[r2SCAN] AlTi5GeSi8 in I4_1/a, #88: shear modulus μ = 113 GPa, Young's modulus = 264 GPa
[r2SCAN+rVV10] Sn2Cu4K in R-3m, #166: shear modulus μ = 21 GPa, Young's modulus = 55 GPa
[r2SCAN] RuCoSi2 in P2_1, #4: shear modulus μ = 121 GPa, Young's modulus = 306 GPa
[r2SCAN] Ta6CN2 in P-31m: shear modulus μ = 140 GPa, Young's modulus = 363 GPa